r²SCAN on r²SCAN+rVV10 geometries gives a free-standing (001) slab of polar orthorhombic (Pca21) ZrO₂ with 6 cation layers (polar c axis, 1×2 cell, 2 OH⁻ on the P+ face, 2 H⁺ on the P− face and 1 Ti_Zr per 53 Å², Ti in the P+ surface cation layer) (remark: the same calculation in r2SCAN+rVV10 missed its lab check) an energy change on moving Ti from the slab centre to this site (negative if favourable) of -0.932 eV per Ti.